WSnS4 (space group Pmma) was studied in r2SCAN+rVV10 (remark: doubtful: it relaxed to a cell whose proportions differ from the given one's by over 8%), where its density of states N(E) averaged over approximately EF ± 0.4 eV equals 0.289 states/eV per atom. orthorhombic Nb2ZrTiO8 (space group Pmm2, #25) was studied in GGA-PBEsol (remark: doubtful), where its density of states N(E) averaged over approximately EF ± 0.4 eV equals 0.450 states/eV per atom and its spin polarisation near the Fermi level equals 77.43 %. hexagonal MoB2 (molybdenum diboride) (space group P63/mmc, #194) (uniaxial strain ε = +2.25% along [1-100]) was studied in r²SCAN, where its density of states N(E) averaged over approximately EF ± 0.4 eV equals 0.271 states/eV per atom, its strain energy per atom equals 7.475 meV per atom and its uniaxial stress (+ tensile, − compressive) equals 11.52 GPa. rhombohedral NbMoAl10 (space group R-3, #148) was studied in PW91, where its density of states N(E) averaged over approximately EF ± 0.4 eV equals 0.223 states/eV per atom. Within r²SCAN, tetragonal CoNi4Si10 (space group I4/m, #87) (under +4.5% shear between [001] and [100]) is found to have a density of states N(E) averaged over approximately EF ± 0.4 eV of 0.206 states/eV per atom, a strain energy per atom of 9.705 meV per atom and a shear stress τ of 5.345 GPa. tetragonal NiSi (nickel monosilicide) (space group P4/mmm, #123) was studied in SCAN, where its density of states N(E) averaged over approximately EF ± 0.4 eV equals 0.307 states/eV per atom. orthorhombic Cu12Sn3Sb (space group Pmm2, #25) was studied in GGA-PBE, where its density of states N(E) averaged over approximately EF ± 0.4 eV equals 0.254 states/eV per atom. D03 Fe3Ga (space group Fm-3m, #225) (nonmagnetic calculation) was studied in GGA-PBEsol, where its density of states N(E) averaged over approximately EF ± 0.4 eV equals 2.014 states/eV per atom and its relative energy vs. the run started from ferromagnetic order equals 327.8 meV per Fe atom. hexagonal Hf2Co12P7 (space group P-6, #174) (nonmagnetic calculation) was studied in DFT-LDA (remark: doubtful), where its density of states N(E) averaged over approximately EF ± 0.4 eV equals 0.834 states/eV per atom. trigonal ReMoS4 (space group P-3m1, #164) was studied in GGA-PBEsol, where its density of states N(E) averaged over approximately EF ± 0.4 eV equals 0.452 states/eV per atom. Within LAK, trigonal Sn2Si4C3Ge3 (space group P3m1, #156) is found to have a density of states N(E) averaged over approximately EF ± 0.4 eV of 0.159 states/eV per atom. trigonal Hf5ZrN6 (space group P-3m1, #164) was studied in GGA-PBEsol, where its density of states N(E) averaged over approximately EF ± 0.4 eV equals 0.311 states/eV per atom. tetragonal ZnCdPbO3 (space group P4mm, #99) was studied in rev-vdW-DF2, where its density of states N(E) averaged over approximately EF ± 0.4 eV equals 0.073 states/eV per atom. Within DFT-LDA, Re2S2SeTe (space group P3m1) is found to have a density of states N(E) averaged over approximately EF ± 0.4 eV of 0.823 states/eV per atom, a spin polarisation near the Fermi level of 2.47 % and a highest spin moment of any atom of 0.110 μ_B. Within rev-vdW-DF2, trigonal Ge2SbGaTe5 (space group P3m1, #156) (ordered, space group P3m1, 20% unlike pairs) is found to have a density of states N(E) averaged over approximately EF ± 0.4 eV of 0.345 states/eV per atom. Within GGA-PBE, rhombohedral Hf2Ta3V2C7 (space group R3m, #160) (+2.4% biaxial strain parallel to (0001)) is found to have a density of states N(E) averaged over approximately EF ± 0.4 eV of 0.339 states/eV per atom. orthorhombic H2MnFeO4 (space group Pmc21, #26) (6 GPa) was studied in SCAN, where its density of states N(E) averaged over approximately EF ± 0.4 eV equals 0.215 states/eV per atom, its spin polarisation near the Fermi level equals -100 % and its highest spin moment of any atom equals 3.976 μ_B. monoclinic NaCu3Ru2S6 (space group C2/m, #12) (under +1.12% shear between [100] and [010]) was studied in GGA-PBEsol, where its density of states N(E) averaged over approximately EF ± 0.4 eV equals 0.520 states/eV per atom. Within GFN1-xTB (tight binding), NbTi3O8 (space group C2/m) (-1% biaxial strain in the (001) plane) is found to have a density of states N(E) averaged over approximately EF ± 0.4 eV of 0.392 states/eV per atom, a strain energy per atom of 1.266 meV per atom and an average in-plane stress (σxx + σyy)/2 (tensile > 0) of -2.350 GPa. Within GGA-PBE, BaPtSi (space group P213) is found to have a density of states N(E) averaged over approximately EF ± 0.4 eV of 0.268 states/eV per atom. Within GGA-PBEsol, trigonal Au5CuSn6 (space group P-3m1, #164) (+1.6% biaxial strain parallel to (0001)) is found to have a density of states N(E) averaged over approximately EF ± 0.4 eV of 0.345 states/eV per atom, a strain energy per atom of 5.701 meV per atom and an average in-plane stress (σxx + σyy)/2 (tensile > 0) of 2.494 GPa. Within GGA-PBE, orthorhombic CuNiSeTe (space group Pmm2, #25) is found to have a density of states N(E) averaged over approximately EF ± 0.4 eV of 0.875 states/eV per atom. WTiMo2Te8 (space group Cm) (+1.5% biaxial strain in the (100) plane) was studied in DFT-LDA, where its density of states N(E) averaged over approximately EF ± 0.4 eV equals 0.417 states/eV per atom. Within r²SCAN, orthorhombic Au12Sn3Sb (space group Pmm2, #25) is found to have a density of states N(E) averaged over approximately EF ± 0.4 eV of 0.258 states/eV per atom.